Simulation summary

the gas-phase protolysis Ti(CH3)2Cp2 + HCOOH → Ti(HCOO)(CH3)2Cp + CpH was studied in transition-state theory with Eckart tunneling on PW6B95-D3(BJ)//ωB97X-D3(BJ) (remark: the same calculation in ωB97M-V missed its lab check on rates; part of the path wasn't followed, so the barrier may be higher), where its log₁₀ of the second-order rate constant (cm³ molecule⁻¹ s⁻¹) in the infinite-pressure limit at 100 °C equals -28.9, its log₁₀ of the second-order rate constant (cm³ molecule⁻¹ s⁻¹) in the infinite-pressure limit at 200 °C equals -26.0, its log₁₀ of the second-order rate constant (cm³ molecule⁻¹ s⁻¹) in the infinite-pressure limit at 300 °C equals -24.0 and its log₁₀ of the second-order rate constant (cm³ molecule⁻¹ s⁻¹) in the infinite-pressure limit at 400 °C equals -22.5.
Be on Al's site next to Zr on Al's site in wurtzite AlN (P63mc) (charge 0, atom: Be with 4 N at 1.78 to 1.92 Å, part of the defect) was studied in PBEsol ΔSCF on r²SCAN geometries (remark: such values missed their lab check, which had only other elements), where its Be 1s core-level binding energy shift relative to substitutional Be on the Al site in charge state -1 equals 0.61 eV.
An O atom (bonded to 3 In; 2.44 Å from the defect) at an O vacancy (charge +2; the missing O was bonded to 3 In; nearest metals In at 2.1 Å, In at 2.2 Å, In at 2.4 Å, In at 2.8 Å and In at 3.3 Å) in a-In$_2$O$_3$ was studied in r²SCAN (remark: such values missed their lab check; a learned potential made the glass), where its ¹⁷O QCC (C_Q) equals 5.74 MHz and its quadrupole asymmetry parameter η equals 0.12.
B on Si's site next to Si on N's site in beta-Si3N4 (P63/m) (charge +1, spin 1/2, on the N site with 3 Si at a mean 1.73 Å, about C1 symmetry, nucleus: Si with 1 N at 1.94 Å, 1 B at 2.17 Å and 2 Si at 2.21 Å, part of the defect and with the most spin) was studied in PBEsol on HSE06 geometries, where its spin-up minus spin-down electron count in the atom's Voronoi cell equals 0.321 electrons.
Within r²SCAN, the Σ9 (221)[1-10] symmetric tilt grain boundary in fcc Au (0 K tensile test along the GB normal without lateral cell relaxation, 450 eV cutoff, 76-site bicrystal with a minimum width of 5.8 Å and a boundary every 13 Å) is found to have a σ̄_lat at peak normal stress, tension positive of 9.3 GPa and a shear stress on the boundary plane at the peak normal stress of 0.0 GPa.
An In atom (bonded to 6 O at 2.09 to 2.47 Å) in amorphous phase of InGaZnO$_4$ (3 K/ps quench) (undefected host, quenched structure no. 6) was studied in r²SCAN with semicore states (remark: such values missed their lab check, which had only other elements; a learned potential made the glass), where its ¹¹⁵In quadrupole coupling C_Q (eQV_zz/h) equals -152 MHz.
NO(ads) on RuAl(110) with Al/Ru termination was studied in optB88-vdW//rev-vdW-DF2 (remark: the same calculation in rev-vdW-DF2 missed its lab check), where its adsorption energy, with more negative values meaning stronger binding equals -2.78 eV and its formation energy w.r.t. NH$_3$(g) + H$_2$O(g) + H$_2$(g) equals 1.32 eV.
SiH$_2$Cl$_2$* scission to SiH$_2$Cl* + Cl* on Si-terminated TaSi$_2$ (10-12) precovered by 9.2 Cl nm⁻² (lateral cell area: 1.53 nm²) was studied in harmonic transition-state theory on RPBE//rev-vdW-DF2 (remark: the layer has a lower arrangement that the search missed; the surface itself rearranges; counts from the reactant's rearranged layer; the top may be too high, as its layer is in a higher form than the reactant's; may include a further rebuilding of the surface; the layer is metastable; only an estimate, as no saddle converged), where its log10(s$_r$) at 300 °C, with s$_r$ the reactive sticking coefficient without blocking by the layer equals -42.3.
The point defect F$_\text{i}$ in alpha-quartz SiO$_2$ (P3$_2$21, no. 154) (μ$_{tot}$(q = +1) = 0 μB, μ$_{tot}$(q = 0) = 1 μB, q = 0 in a metastable atomic configuration) was studied in HISS (remark: the same atoms are lower as another defect; a lower electronic state was found; such values missed their lab check), where its E$_{em}$ for electron capture at q = +1 (vertical, if radiative) equals 2.09 eV and its vertical excitation energy from the VBM to the defect level, initial charge state +1 equals 6.89 eV.
The Y$_\text{Hf}$–F$_\text{O}$ complex in monoclinic HfO$_2$ (P2$_1$/c, no. 14) (charge -1, spin 1/2, on the O site with 3 Hf at a mean 2.08 Å, about C1 symmetry, nucleus: Hf with 7 O at 2.04 to 2.24 Å, 3.53 Å from the atom with the most spin) was studied in HSE06 (remark: hardly checked against measurements for such a metal; the orbital term is left out, and may be large; the isotropic part lacks core polarization), where its isotropic component of the ¹⁷⁷Hf hyperfine tensor equals 12.4 MHz and its dipolar ¹⁷⁷Hf hyperfine coupling constant T (A∥ = a$_{iso}$ + 2T) equals -0.35 MHz.
the gas-phase oxidative addition Mo(EtCp)2 + NH3 → MoH(EtCp)2(NH2) was studied in transition-state theory with Eckart tunneling on r²SCAN-D4//ωB97X-D3(BJ) (remark: the same calculation in ωB97M-V missed its lab check on rates; needs a change of spin, so may be far slower; another path, which needs no crossing of spins, may set the rate; may be far slower at low pressure), where its decadic logarithm of the infinite-pressure rate coefficient in cm³ s⁻¹ molecule⁻¹ for the singlet route at 100 °C equals -22.0, its decadic logarithm of the infinite-pressure rate coefficient in cm³ s⁻¹ molecule⁻¹ for the singlet route at 200 °C equals -20.6, its decadic logarithm of the infinite-pressure rate coefficient in cm³ s⁻¹ molecule⁻¹ for the singlet route at 300 °C equals -19.5 and its decadic logarithm of the infinite-pressure rate coefficient in cm³ s⁻¹ molecule⁻¹ for the singlet route at 400 °C equals -18.8.
Within r²SCAN ΔSCF, Te on As's site next to a vacancy of As in zinc-blende GaAs (F-43m) (charge +2, atom: Ga with 2 As at 2.51 Å, 1 Ga at 2.83 Å and 1 Te at 2.94 Å, 1.9 Å from the defect) (remark: such values missed their lab check, which had only other elements; one k-point can split like atoms by about 0.3 eV) is found to have an E$_B$(Ga 2p) − E$_B$(Ga 2p, perfect crystal) of 0.43 eV, an initial-state contribution to the Ga 2p core-level shift relative to the perfect crystal of 0.49 eV and a final-state contribution to the Ga 2p core-level shift relative to the perfect crystal of -0.06 eV.
As on N's site next to interstitial H in wurtzite GaN (P63mc) (charge 0, spin 1/2, about Cs symmetry, nucleus: As with 4 Ga at 2.27 to 2.30 Å, part of the defect, 3.21 Å from the atom with the most spin) was studied in r²SCAN on HSE06 geometries (remark: this charge is never the stable one; the sign means little, as η is near 1), where its eQV_zz/h at the ⁷⁵As nucleus equals 13.3 MHz.
Re migration by the vacancy mechanism in ScAl (Pm-3m) (starting from Re on Sc's site and a vacancy of Sc, whose lowest pair has Re moved to Al's site) was studied in PBEsol on r²SCAN geometries (remark: not checked against measurements; activation energies built on it missed their lab check), where its 3D migration barrier equals 2.15 eV and its energy of the highest solute–vacancy exchange transition state above the lowest-energy solute–vacancy pair equals 2.15 eV.
The etch step *InF + HF(g) → *InF-F + H (on 1 As) (HF splitting its H-F bond; once the site has reacted with 1 HF) on pristine In$_{0.5}$Ga$_{0.5}$As(110) (1.46 nm² slab model) was studied in RPBE//r²SCAN+rVV10 (remark: not checked against measurements; other bonds change too; the alloy is an ordered stand-in; the product isn't quite the equation's), where its reaction energy from separated reactants to product equals -0.26 eV.
Within HSE06 on r²SCAN geometries, Zn$_2$SnO$_4$ (P$_{4122}$), with 12.5% of Sn replaced by Ti (1.5 × 10^21 cm^-3) (periodic neutral impurities, r2SCAN lattice of the undoped host, spin-orbit coupling neglected) (remark: not checked against measurements) is found to have an avg. energy of the Ti d level in the CB (vs. VBM) of 4.91 eV, a bottom of the Ti d level in the conduction band, measured from the valence band maximum of 4.70 eV, an upper limit of the conduction-band Ti d level above the valence band maximum (VBM) of 5.07 eV, a Ti d-level filling in the conduction band of 0.0 % and a Ti-projected weight of the Ti d resonance in the conduction band of 76 %.
Within harmonic transition-state theory on RPBE//rev-vdW-DF2, CH$_3$CH$_2$I* → CH$_3$CHI* + H* on acac-precovered Ir(111) (3.1 acac/nm²) (1.61 nm² cell, acac: acetylacetonate) (remark: the layer rearranges into a higher form than its reference, and a lower one may exist; the layer rearranges into a lower form than its reference; the layer has a lower arrangement that the search missed; the search may have missed a lower arrangement of the layer) is found to have a log10 of the site-normalized backward rate constant in s⁻¹ at unit coverages, 300 °C of 8.1.
F on O's site in amorphous In-Ga-Zn oxide (In:Ga:Zn = 3:1:2) was studied in HSE06 (remark: a learned potential made the glass; not checked against measurements; some sites trap no further electrons; some of its traps are shallow in r2SCAN, and may ionise in a larger cell), where its standard deviation of the ε(+1/-1) transition level across defect sites equals 0.39 eV.
The N$_\text{O}$–N$_\text{O}$ complex in hexagonal La$_2$O$_3$ (P-3m1, no. 164) (q = +4, 4-fold coordinated O site, Ci symmetry (nearly C2h)) was studied in PBEsol at r²SCAN's lattice, where its N-N bond distance at the defect site equals 1.126 Å.
Within r²SCAN, cleavage on the (100) plane of TiAl3 (I4/mmm) (D022 structure, cut between atomic planes 1.91 Å apart, with Ti and Al outermost on both sides) (remark: r2SCAN probably overstates the clean faces' magnetism) is found to have an energy per unit area to pull the two half-crystals rigidly apart by 0.15 Å of 0.092 J/m², an energy per unit area to pull the two half-crystals rigidly apart by 0.3 Å of 0.327 J/m², an energy per unit area to pull the two half-crystals rigidly apart by 0.45 Å of 0.650 J/m², an energy per unit area to pull the two half-crystals rigidly apart by 0.6 Å of 1.021 J/m², an energy per unit area to pull the two half-crystals rigidly apart by 0.67 Å of 1.200 J/m² and an energy per unit area to pull the two half-crystals rigidly apart by 0.8 Å of 1.531 J/m².
a single V adatom on bare TiN(111), ending in Ti was studied in transition-state theory on RPBE with rev-vdW-DF2's prefactor (remark: the same calculation in r2SCAN+rVV10 missed its lab check on barriers; the search for paths was incomplete; the program warned about an electronic state; the slab's magnetism may be an artefact; only a scale, as the barrier is under 3 kT), where its k$_{hop}$ per path along the easiest direction (T = 250 °C) equals 1.4e+11 s⁻¹ and its k$_{hop}$ per path along the easiest direction (T = 400 °C) equals 2.6e+11 s⁻¹.
Within LAK on r²SCAN geometries, an O atom (bonded to 3 In and 1 Ga; 3.41 Å from the defect) at an O vacancy (charge +2; the missing O was bonded to 4 In; nearest metals In at 2.3 Å, In at 2.3 Å, In at 2.5 Å, In at 2.7 Å and Ga at 3.8 Å) in amorphous indium gallium oxide with an atomic In:Ga ratio of 2:1 (remark: such values missed their lab check; a learned potential made the glass) is found to have a ¹⁷O QCC (C_Q) of -1.42 MHz.
the Langmuir–Hinshelwood step cyclo[C(CHC)CH(O)CHCHCH](a) + O(a) → cyclo[C(CHC)CH(O)CHCCH](a) + OH(a) over Rh(100) was studied in harmonic transition-state theory on optB88-vdW//rev-vdW-DF2 (remark: the same calculation in rev-vdW-DF2 missed its lab check on barriers), where its log10 k$_{fwd}$ (s⁻¹ per site, unit coverages) at 200 °C equals -1.5, its log10 k$_{fwd}$ (s⁻¹ per site, unit coverages) at 300 °C equals 0.9, its log10 k$_{fwd}$ (s⁻¹ per site, unit coverages) at 400 °C equals 2.7 and its log10 of the site-normalized backward rate constant in s⁻¹ at unit coverages, 300 °C equals 5.4.
Within HSE06 + transition-state theory with a kT/h prefactor, a Si dangling bond (backed by three O) near the interface of SiO2 on Si0.75Ge0.25(110) strained to Si (4.3 Å into the amorphous SiO2 from interface 2, total charge 0, reaction: Si-H + HCl → Si-Cl + H2) (remark: one path at one site in one model; an end point may not be fully relaxed; the reactants have a lower arrangement; not checked against measurements) is found to have a common logarithm of the forward rate coefficient in s⁻¹, with zero-point correction, at 125 °C of 1.1 and a common logarithm of the forward rate coefficient in s⁻¹, with zero-point correction, at 400 °C of 6.2.
A surface Ti atom (bonded to 5 O, and to N of the adsorbate; 1.0 Å below the adsorbate-free surface's top heavy atom) beside the adsorbed product of the step NH3 → NH2* + H* (NH3 dissociates at a bond to H) on bare (110) surface of rutile TiO$_2$ (coverage 0.87 × 10¹⁴ cm⁻²) was studied in PBEsol ΔSCF on r²SCAN+rVV10 geometries (remark: its calibration, in a metal, may not carry over; the product may have lower forms; less sure, as electrons probably drifted into a level that the hole pulls down; less sure for a transition metal in a compound), where its Ti 2p3/2 BE (vs. E$_{vac}$ of the adsorbate-free surface, one-point calibration to experiment) equals 463.40 eV.
interstitial hydrogen in amorphous indium silicon oxide (In:Si = 5:1) (+1 charge, hydroxyl H on an O linked to In at 2.19, 2.24, 2.38 Å, next O at 2.17 Å from H) was studied in r²SCAN (remark: a learned potential made the glass; this method's wavenumbers just missed their lab check), where its harmonic O–H stretch wavenumber equals 3512 cm^-1, its O–H bond distance equals 0.979 Å and its net charge on H by Bader partitioning equals 0.60 e.
Within ωB97M-V//ωB97X-D3(BJ), the gas-phase silylation Cu(dmap)2 + SiHCl3 → Cu(SiCl3)(dmap) + Hdmap (Hdmap: 1-dimethylamino-2-propanol, dmap: 1-dimethylamino-2-propoxide) is found to have an Eckart κ(T) for the highest transition state at T = 100 °C of 1, an Eckart κ(T) for the highest transition state at T = 200 °C of 1, an Eckart κ(T) for the highest transition state at T = 300 °C of 1 and an Eckart κ(T) for the highest transition state at T = 400 °C of 1.
Within ωB97M-V/C-PCM//B3LYP-D4, the scission of the Si-N bond of SiH(OH)$_2$-NHSiH$_3$ (a Si3N4 model cluster) by H$_2$PO$_4$⁻ in aqueous solution (3 extra explicit H2O, [etchant] = 1 M, associative alternative to the lowest pathway found) (remark: this method missed its lab check; rough, as a constrained structure stands in for a saddle; ωB97M-V's Si-N barriers are far below those from measured etch rates) is found to have a Δ‡G at 25 °C (greatest increase from the reactants or any preceding local minimum) of 65.8 kJ mol⁻¹.
the reaction Cu(hfac)2(g) + 16/3 NH3(g) → Cu(s) + 3 C2H2(g) + 4 CO(g) + 8/3 N2(g) + 12 HF(g) (hfac: hexafluoroacetylacetonate) was studied in RPBE//rev-vdW-DF2 (remark: this method missed its lab check, putting depositions too far uphill), where its electronic contribution to the reaction energy equals 5.13 eV, its ΔG$_{rxn}$ (200 °C, each gas at 1 bar) equals -7.50 eV, its ΔG$_{rxn}$ (300 °C, each gas at 1 bar) equals -9.86 eV and its ΔG$_{rxn}$ (400 °C, each gas at 1 bar) equals -12.22 eV.
Within r²SCAN+rVV10, the band of the bend of CH bonded to two C and Ru (mixed with the bend of OH bonded to two Al; the 5th highest in wavenumber of 5 such; 5 modes per cell) at the reacting site after the step O-H* + Ru(EtCp)2 → O-Ru(EtCp)* + EtCpH on hydroxylated α-Al$_2$O$_3$(0001) (15.3 bridging OH/nm²) (A$_{cell}$ = 1.4 nm²) (remark: such values missed their lab check in r2SCAN+rVV10; the product may have lower forms) is found to have a minimum harmonic wavenumber among the band's modes of 779 cm^-1 and a highest harmonic frequency in the band of 831 cm^-1.
The reaction Si-H* + AlMe3 → Si-Me* + AlHMe2 (ligand's swap with surface hydrogen) on Si(100)-(2×1), with one H on each dimer atom (1.18 nm² cell) was studied in HSE06-D3(BJ)//r²SCAN+rVV10 (remark: its k-points omit Γ, so the gap may be too wide), where its calculated E$_{gap}$ (thin slab, incl. surface states, before reaction) equals 2.12 eV, its highest occupied level of the slab relative to the vacuum level before the reaction equals -5.50 eV, its vacuum-referenced LUMO level of the slab prior to the reaction equals -3.38 eV, its calculated energy gap of the thin slab including surface states at the reaction's saddle point equals 2.09 eV, its calculated final-state band gap E$_g$ of the thin slab (with surface states, without any gas-phase product) equals 2.11 eV and its slab HOMO energy vs. vacuum after reaction (any gas-phase product removed) equals -5.34 eV.
A Ga atom (bonded to 4 O; 3.03 Å from the defect) at interstitial H (charge -1; as a hydroxyl; nearest metals Ga at 2.5 Å, Ga at 2.6 Å, Ga at 2.8 Å, Ga at 3.0 Å and Ga at 3.2 Å) in amorphous In-Ga oxide (In:Ga = 1:5) was studied in r²SCAN (remark: such values missed their lab check; a learned potential made the glass; metals trap two of the electrons, and in HSE06 such forms are almost never as stable as charge +1; includes a lasting rearrangement of the glass), where its NQCC C_Q for Ga-71 equals -8.0 MHz and its quadrupole asymmetry parameter η equals 0.62.